Q: What does hybrid DFT (HSE06) give for a (110)-oriented tetragonal Pd₅Zn₄Al surface [P4/mmm] (8.6 Å film)?
A: The work function is 4.7 eV.

Task: estimate the DFT-PBEsol result for a neutral titanium vacancy defect (VTi) (next to 6 Rh and 8 Ti) in orthorhombic Ti₂Rh [Cmcm] (36-atom cell, Ti-rich).
Answer: defect formation energy 2.6 eV

Task: estimate the DFT (LDA) result for a chlorine-for-sulfur substitution (Cl(S)) in rhombohedral Ag₃VSSe₃ [R3m] (1 in 4).
Answer: net spin moment of the cell 1 μB and largest spin moment on one atom 0.966 μB

Q: What does EAM (force field) give for tetragonal Ti₂Ta₅ [I4/mmm]?
A: The volume is 18 Å³ per atom.

Task: estimate the DFT-PBEsol result for a boron-for-carbon substitution (BC) in trigonal Nb₃Mo₃CN₅ [P3m1] (1 in 4).
Answer: density of states within about 0.4 eV of the Fermi level 0.435 states/eV per atom

Task: estimate the DFT (r2SCAN) result for a (010)-oriented orthorhombic CdHg₂S₂Se surface [Cmc2₁] (7.3 Å film).
Answer: calculated band gap 1.3 eV

Q: What does PET-OMAD-S (machine-learned potential) give for tetragonal NbIr₂Cu [I4/mmm]?
A: The energy of formation is -0.4 eV per atom.

Q: What does DFT (r2SCAN) give for tetragonal Sc₄AsS₃ [I4/mmm]?
A: The volume is 18 Å³ per atom.

Q: What does r2SCAN+SOC give for a neutral Te vacancy (next to 1 Ca and 5 La) in CaLa3Te4 [Cmmm] (32-atom cell)?
A: The density of states within about 0.4 eV of the Fermi level is 0.621 states/eV per atom.

Q: What does HSE03 give for tetragonal Ca₂PdAu [P4/mmm]?
A: The density of states within about 0.4 eV of the Fermi level is 0.388 states/eV per atom.

Task: estimate the HISS result for a (001)-oriented tetragonal Sc₅SbTe₄ surface [I4/m] (8.7 Å film).
Answer: calculated band gap 0.0 eV

Q: What does SG4 give for hexagonal Ti₃Ni₂Au₃ [P-62m]?
A: The density of states within about 0.4 eV of the Fermi level is 0.927 states/eV per atom.

Task: estimate the rev-vdW-DF2 result for a neutral tellurium-on-zirconium antisite defect (TeZr) in trigonal ZrPdTe₄ [P-3m1] (24-atom cell).
Answer: density of states within about 0.4 eV of the Fermi level 0.454 states/eV per atom

Q: What does AM05 give for an osmium-for-ruthenium substitution (OsRu) in tetragonal RuSn₂ [I4/mcm] (1 in 8)?
A: The density of states within about 0.4 eV of the Fermi level is 0.664 states/eV per atom.

Task: estimate the PET-OMAD-S (machine-learned potential) result for a tellurium-for-phosphorus substitution (TeP) in orthorhombic Sr₄PSe₂ [Cmcm] (1 in 6).
Answer: substitution energy -0.6 eV

Task: estimate the DFT (r2SCAN) result for the (100) surface of K2NaNbO4 [I-4] (5.7 Å film) (remark: doubtful: it includes the strain energy of another functional's geometry).
Answer: surface energy 0.2 J/m²

Q: What does HLE17 give for a (010)-oriented monoclinic InAl₂Sb₃ surface [Cc] (13.3 Å film)?
A: The electron affinity is 4.4 eV.

Q: What does hybrid DFT (HSE06) give for a (110)-oriented tetragonal WIr₅Al₄ surface [P4/mmm] (6.2 Å film)?
A: The work function is 5.0 eV.

Q: What does DFT (r2SCAN) give for hexagonal Gd2O3 [P-3m1]?
A: The largest spin moment on one atom is 6.837 μB.

Task: estimate the r2SCAN+SOC result for Nb4AlC2P [P-6m2].
Answer: volume 14 Å³ per atom

Task: estimate the r2SCAN+D3(BJ)-ATM result for Hg substituting for Cd (site 2 of 3) in Cd3Zn2S3Te2 [Cm] (1 in 9).
Answer: substitution energy 1.1 eV

Task: estimate the DFT (r2SCAN) result for a (010)-oriented orthorhombic Ni₆GaAl₅ surface [Cmmm] (12.2 Å film).
Answer: surface energy 1.8 J/m²

Task: estimate the MS-PBEl result for monoclinic In₂SeS₄ [C2/m].
Answer: hole mass (harmonic mean over directions) 1.182 m_e

Task: estimate the DFT-PBEsol result for a (101)-cut slab of Ag₆Al (about 9 Å thick ({771} on the underlying cubic axes)) (remark: doubtful).
Answer: density of states within about 0.2 eV of the Fermi level 0.311 states/eV per atom

Q: What does PET-MAD-S 1.6+D3(BJ) (machine-learned potential) give for a neutral phosphorus-on-bismuth antisite defect (PBi) in tetragonal Ga₂PBi [I-42d] (32-atom cell, from the pure elements)?
A: The defect formation energy is -0.6 eV.

Q: What does HISS give for a neutral lanthanum-on-yttrium antisite defect (LaY) (site 1 of 2) in tetragonal La₁₂Y₃In [P4/mmm] (32-atom cell)?
A: The density of states within about 0.4 eV of the Fermi level is 1.151 states/eV per atom.

Q: What does MACE-MPA-0 (machine-learned potential) give for trigonal CaMgRu₂O₆ [P312] (remark: not the ground state)?
A: The bulk modulus is 111 GPa.

Task: estimate the BEEF-vdW result for a (11-20)-oriented hexagonal Mn₄ZnGaC₂ surface [P-6m2] (4.3 Å film).
Answer: net moment 1.1 μB per atom

Q: What does MACE-MPA-0 (machine-learned potential) give for monoclinic PdPt₃Si₄ [Pm]?
A: The volume is 15 Å³ per atom.

Q: What does DFT-PBEsol give for monoclinic Cd₆TeS₄Se [Cm]?
A: The mean electron mass is 0.08 electron masses.

Task: estimate the vdW-DF result for a (10-10)-oriented trigonal La₂Ir surface [P-3m1] (7.3 Å film).
Answer: surface energy 1.0 J/m²

Q: What does DFT-PBEsol give for hexagonal NbMoAlC [P6₃mc]?
A: The density of states within about 0.4 eV of the Fermi level is 0.453 states/eV per atom.